First-principles data

When orthorhombic Al3Si2 (001) [Pmma, no. 51] is calculated with DFT-PBEsol, the E_vac − EF is 4.31 eV.
We ran DFT-r2SCAN on orthorhombic Cu7Ag (111) [Pmmm, no. 47] and found that its E_vac − EF is 4.53 eV.
We ran DFT-r2SCAN on tetragonal LiCu2Zn2Al7 (103) [P4/mmm, no. 123] and found that its E_vac − EF is 4.08 eV.
We ran DFT-r2SCAN on hexagonal ordered Ba0.5Ca0.5Ga2 (20-23) [P6/mmm, no. 191] and found that its E_vac − EF is 2.96 eV.
We ran DFT-r2SCAN on tetragonal WOI4 (530) [I4/m, no. 87] and found that its E_vac − EF is 5.68 eV.
When the (11-20) surface of ThPt4Si [P6/mmm] is calculated with DFT-PBEsol, the E_vac − EF is 4.58 eV.
When orthorhombic La2Pd3Si5 (121) [Ibam, no. 72] is calculated with DFT-r2SCAN, the E_vac − EF is 2.97 eV.
When orthorhombic HoScPd (012) [Pnma, no. 62] is calculated with DFT-r2SCAN, the E_vac − EF is 3.28 eV.
We ran DFT-r2SCAN on trigonal Ti2NbH7 (0001) [P-3m1, no. 164] and found that its E_vac − EF is 4.10 eV.
When orthorhombic IrAlSi (221) [Cmce, no. 64] is calculated with DFT-r2SCAN, the E_vac − EF is 4.65 eV.
When orthorhombic NdMgSb2 (011) [Pbcm, no. 57] is calculated with r2SCAN+rVV10, the E_vac − EF is 3.83 eV.
We ran DFT-r2SCAN on orthorhombic Ba3Au4Al4 (103) [Immm, no. 71] and found that its E_vac − EF is 2.60 eV.
We ran DFT-r2SCAN on the (10-13) surface of Zr2TaB6 [P6/mmm] and found that its E_vac − EF is 4.25 eV.
We ran r2SCAN+rVV10 on the (20-1) surface of TaAs2 [C2/m] and found that its E_vac − EF is 5.16 eV.
We ran DFT-r2SCAN on orthorhombic RuBe3 (010) [Pnma, no. 62] and found that its E_vac − EF is 4.10 eV.
We ran DFT-r2SCAN on B20 PtGa (100) and found that its E_vac − EF is 4.62 eV.
We ran DFT-r2SCAN on tetragonal Ta8MoGa2Sn (213) [P4_2/mmc, no. 131] and found that its E_vac − EF is 4.04 eV.
When cubic Al7Sb9 (110) [F-43m, no. 216] is calculated with r2SCAN+rVV10, the E_vac − EF is 4.32 eV.
We ran DFT-r2SCAN on 4H-Ge (10-10) and found that its E_vac − EF is 4.70 eV. In the lab, Ge (Fd-3m) shows a work function of 4.73 eV (photoelectric).
When D019 Co3Pt (10-11) is calculated with DFT-r2SCAN, the E_vac − EF is 4.48 eV.
We ran DFT-r2SCAN on orthorhombic Ni2RhIr2 (001) [Cmcm, no. 63] and found that its E_vac − EF is 5.25 eV.
We ran DFT-r2SCAN on the (0001) surface of Nb2CH [R-3m] and found that its E_vac − EF is 4.54 eV.
When hexagonal PdZn5 (10-10) [P-62m, no. 189] is calculated with DFT-r2SCAN, the E_vac − EF is 4.06 eV.
We ran DFT-PBEsol on tetragonal CaRh2Si2 (001) [I4/mmm, no. 139] and found that its E_vac − EF is 2.52 eV.
We ran DFT-r2SCAN on monoclinic Pd3Si2 (110) [P2_1/m, no. 11] and found that its E_vac − EF is 4.69 eV.
We ran DFT-PBEsol on the (131) surface of SrInSn4 [Cmmm] and found that its E_vac − EF is 3.74 eV.
When the (01-11) surface of RhPt2 [P-3m1] is calculated with r2SCAN+D3, the E_vac − EF is 5.46 eV.
We ran DFT-r2SCAN on orthorhombic V2Mn5Co2Ga3 (010) [Immm, no. 71] and found that its E_vac − EF is 4.56 eV.
We ran DFT-r2SCAN on tetragonal BaFe2Sb2 (103) [I4/mmm, no. 139] and found that its E_vac − EF is 3.83 eV.
When the (0001) surface of Pt2BeGa2 [P-3m1] is calculated with DFT-PBEsol, the E_vac − EF is 4.54 eV.
When rhombohedral Hf2CN (10-14) [R-3m, no. 166] is calculated with DFT-r2SCAN, the E_vac − EF is 2.67 eV.
When monoclinic Cu3Al (100) [C2/m, no. 12] is calculated with DFT-r2SCAN, the E_vac − EF is 4.89 eV.